formula, space group, system, method, remark, result
monoclinic InPbBi, Cm, -, hybrid DFT (HSE06), -, formation enthalpy 0.0 eV atom⁻¹
rhombohedral Mg2LaTaO6, R-3, pressurized to 5 GPa, DFT (PBEsol), -, calculated energy band gap 4.3 eV
MnZnS2, P3m1, spins alternating (10-10) planes, hybrid DFT (HSE06), -, calculated energy band gap 3.1 eV
trigonal Co3Pt4Cu5, P3m1, -, SevenNet-0 (machine-learned potential), without LO-TO splitting, top zone-centre optical mode 245 1/cm
Na2BaIrO4, I-4m2, -, DFT (r2SCAN), -, hole eff. mass (directional harmonic avg.) 2.538 m₀; maximum site-projected spin moment 1.647 Bohr magnetons
BaSr2Ag4, Immm, -, DFT (PBEsol), -, average volume per atom 29 Å3/atom
tetragonal Co4PtNi4, I4/mmm, -, DFT (PBEsol), -, formation enthalpy 0.0 eV atom⁻¹
orthorhombic TiCo2Zn3, Cmmm, -, PBEsol+DMFT, -, maximum PM-phase persistent d-shell moment 0.441 Bohr magnetons; maximum short-time (τ = 0) d-shell moment 1.687 Bohr magnetons; quasiparticle mass enhancement 1.742
orthorhombic Rb2PbS2, Ibam, -, LAK, doubtful: it includes the strain energy of another functional's geometry, formation enthalpy -1.1 eV atom⁻¹
Ti2NbSb, Ama2, -, LAK, -, DOS near EF (about ±0.2 eV) 1.259 states/eV per atom
tetragonal Hf2Fe2Ir2AlGa, P-4m2, -, hybrid DFT (HSE06), -, calculated minimum vertical band gap 1.307 eV; median energy of optical excitations 3.533 eV
tetragonal Ba2CuFeO3S, P4/nmm, -, DFT (r2SCAN), -, unit cell dimension a 4.010 Å; unit-cell parameter c 16.51 Å; ρ 5.931 g/cm3; mean NN distance 2.262 Å; minimum first-shell distance around O 1.891 Å; distance from O to its farthest first-shell neighbor 2.034 Å
rhombohedral NiAg3Al3, R3m, -, DFT (r2SCAN), -, DOS near EF (about ±0.2 eV) 0.343 states/eV per atom
monoclinic SnSi4O9, C2, -, DFT (PBEsol), -, formation enthalpy -2.6 eV atom⁻¹
monoclinic CsY5S8, C2/m, (001) plane strained biaxially by -2.4%, DFT (r2SCAN), -, "strain energy 10.94 meV atom⁻¹; average in-plane normal stress (+ tensile, − compressive) -2.663 GPa"
orthorhombic ZrTaTi2Si4, Pmmm, -, WC+SOC, -, DOS near EF (about ±0.2 eV) 0.557 states/eV per atom